Calculated properties

At the HSE06 on r2SCAN geometries level, an In atom (bonded to 6 O; 3.12 Å from the defect) at interstitial H (charge -1; as a hydroxyl; nearest metals Zn at 2.2 Å, Zn at 2.4 Å, In at 2.8 Å, Ga at 2.9 Å and Zn at 3.1 Å) in amorphous InGaZnO4 (remark: such values missed their lab check, which had only other elements; a learned potential made the glass; metals trap two of the electrons, and in HSE06 such forms are almost never as stable as charge +1; includes a lasting rearrangement of the glass) shows a ¹¹⁵In quadrupole coupling C_Q (eQV_zz/h) of 224 MHz.